Within r2SCAN+D3(BJ), molybdenum rhenium sulfide (MoReS₄) (R3m) (under 1.5 GPa pressure) is found to have a ΔV/V of -3.257 %.